Compound & Space group & Case & Functional & Result \\
\hline
tetragonal CoPdNi4 intermetallic & P4mm & - & r2SCAN+rVV10 & density of states within about 0.4 eV of the Fermi level 1.069 states/eV per atom; spin polarisation near the Fermi level -71.61 %; largest spin moment on one atom 2.058 μB \\
cubic calcium rhodium oxide CaRh3O4 & Pm-3n & fluorine substituting for oxygen (F_O), sublattice concentration 1/16 & hybrid DFT (HSE06) & substitution energy -0.86 eV \\
rhombohedral sodium barium arsenide Na4BaAs2 & R-3m & - & DD-PBE0 & computed widest gap near the Fermi level 1.210 eV; computed gap between filled and empty levels 1.210 eV \\
hexagonal scandium zirconium tin carbide ScZrSnC & P-6m2 & (11-20) face, 8.3 Å thin film & DFT (LDA) & computed band gap 0.00 eV \\
cubic PtIn2 intermetallic & Fm-3m & hafnium substituting for indium (Hf_In), sublattice concentration 1/16 & DFT (r2SCAN) & density of states within about 0.4 eV of the Fermi level 0.437 states/eV per atom \\
tetragonal calcium magnesium tungsten oxide CaMgW2O8 & I-4 & - & DFT (r2SCAN) & volume 12.0 Å³/atom \\
tetragonal Ti2In5 intermetallic & P4/mbm & ruthenium substituting for indium (Ru_In) (site 2 of 2), sublattice concentration 1/20 & DFT-PBEsol & lattice constant a 9.878 Å; lattice constant c 2.958 Å; mean distance from the doped site to its 10 nearest neighbours 2.891 Å; change in volume per atom -1.421 % \\
monoclinic ZnCdGaNO2 & P2_1 & - & DFT (r2SCAN) & hole mass (harmonic mean over directions) 1.139 m_e; energy of mixing from Zn2GaNO2 and Cd2GaNO2 in the Cmc21 structure 0.171 meV/atom \\